compound, space group, theory, result
Zr2Ru5AlSi2, No. 127, r2SCAN, d_NN(Ru–Si) 2.33 angstrom; d_NN(Ru–Al) 2.64 angstrom; d_NN(Zr–Si) 2.72 angstrom
K3PuNb2O9, No. 164, r²SCAN+U, d_NN(Nb–O) 1.99 angstrom; d_NN(Pu–O) 2.13 angstrom; d_NN(K–O) 2.87 angstrom
CsAsCl4, No. 4, r²SCAN+rVV10, d_NN(As–Cl) 2.20 angstrom; d_NN(Cs–Cl) 3.43 angstrom
Mg2ScO2(BO3), No. 55, r2SCAN, d_NN(B–O) 1.38 angstrom; d_NN(Mg–O) 1.96 angstrom; d_NN(Sc–O) 2.02 angstrom
Ba2SeF2, No. 139, r²SCAN+rVV10, d_NN(Ba–F) 2.62 angstrom; d_NN(Ba–Se) 3.49 angstrom
Zr2Pd9Sb, No. 123, r2SCAN, d_NN(Zr–Pd) 2.80 angstrom; shortest Pd–Pd distance 2.81 angstrom; d_NN(Pd–Sb) 2.83 angstrom
Zn2AuInS4, No. 121, r2SCAN, d_NN(Zn–S) 2.35 angstrom; d_NN(In–S) 2.47 angstrom; d_NN(Au–S) 2.50 angstrom
CoRh5Al4, No. 123, r2SCAN, d_NN(Rh–Al) 2.53 angstrom; d_NN(Co–Rh) 2.61 angstrom
Ag7Zn3, C2/m, r2SCAN, d_NN(Ag–Zn) 2.74 angstrom
BaNiS2, No. 63, r2SCAN, d_NN(Ni–S) 2.22 angstrom; d_NN(Ba–S) 3.17 angstrom
ScNbSnC, No. 186, r2SCAN, d_NN(Nb–C) 2.21 angstrom; d_NN(Sc–C) 2.26 angstrom; d_NN(Nb–Sn) 2.99 angstrom
Ag2HfTi2S6, P-31m, r2SCAN, d_NN(Ti–S) 2.50 angstrom; d_NN(Hf–S) 2.52 angstrom; d_NN(Ag–S) 2.73 angstrom
C14H12BrNO, P21, r²SCAN+rVV10, d_NN(H–N) 1.01 angstrom; d_NN(C–H) 1.08 angstrom; d_NN(C–O) 1.35 angstrom; d_NN(C–N) 1.37 angstrom; shortest C–C distance 1.38 angstrom; d_NN(C–Br) 1.90 angstrom
Cs3PaSn2Te6, No. 12, r²SCAN+rVV10, d_NN(Pa–Te) 3.02 angstrom; d_NN(Sn–Te) 3.19 angstrom; d_NN(Cs–Te) 3.76 angstrom
LaMn2GeC, No. 63, r2SCAN, d_NN(Mn–C) 1.93 angstrom; d_NN(Mn–Ge) 2.57 angstrom; d_NN(La–C) 2.76 angstrom
Rb2AgYCl6, No. 14, r²SCAN+rVV10, d_NN(Y–Cl) 2.62 angstrom; d_NN(Ag–Cl) 2.71 angstrom; d_NN(Rb–Cl) 3.27 angstrom